Computed values

formula, space group, system, method, calculated largest gap near EF [eV], calculated electronic gap between occupied and empty levels [eV]
trigonal ordered HfS0.75Se1.25, P3m1, "Te_Se center (site 4 of 5), 1 in every 20 substituted", M05-2X, 3.181, 3.181